First-principles data

We ran HSE06 hybrid DFT on silver metasilicate (space group No. 19) and found that its calculated least direct gap is 2.02 eV.
We ran r2SCAN+rVV10 on a (21-30)-oriented surface of HgSnCl6 (space group No. 149) and found that its surface energy is 0.3 J/m².